Computed values

Compound	Symmetry	Case	Method	Remark	a_iso(²⁷Al) [MHz]	²⁷Al dipolar hyperfine coupling b (A∥ = a_iso + 2b) [MHz]
alpha-Al2O3	R-3c	N on O's site next to Si on Al's site, charge -1, spin 1/2, about C1 symmetry, nucleus: Al with 6 O at 1.84 to 1.97 Å, 3.34 Å from the atom with the most spin	PBEsol on HSE06 geometries	this charge is never the stable one; the isotropic part lacks core polarization	33.7	1.30
aluminum nitride	-	substitutional silver on the aluminum site, charge 0, spin 1, about C1 symmetry, nucleus: Al with 4 N at 1.87 to 1.89 Å, 1.87 Å from the atom with the most spin, the lower in axial coupling's size of 2 such	DD-PBE0 on HSE06 geometries	the isotropic part lacks core polarization	-9.12	0.28